[DFT-r2SCAN] a-Fe66Zr17Ga10Mo7 (remark: a learned potential made the glass): harmonic phonon specific heat at 100 K = 0.228 J g⁻¹ K⁻¹, harmonic phonon specific heat at 150 K = 0.294 J g⁻¹ K⁻¹, harmonic phonon specific heat at 200 K = 0.326 J g⁻¹ K⁻¹, harmonic phonon specific heat at 250 K = 0.343 J g⁻¹ K⁻¹, harmonic phonon specific heat at 300 K = 0.353 J g⁻¹ K⁻¹, harmonic phonon specific heat at 400 K = 0.363 J g⁻¹ K⁻¹
[r²SCAN+rVV10] non-crystalline As25Sb14Se61 (remark: a learned potential made the glass): harmonic phonon specific heat at 100 K = 0.215 J g⁻¹ K⁻¹, harmonic phonon specific heat at 150 K = 0.252 J g⁻¹ K⁻¹, harmonic phonon specific heat at 200 K = 0.270 J g⁻¹ K⁻¹, harmonic phonon specific heat at 250 K = 0.279 J g⁻¹ K⁻¹, harmonic phonon specific heat at 300 K = 0.284 J g⁻¹ K⁻¹, harmonic phonon specific heat at 400 K = 0.290 J g⁻¹ K⁻¹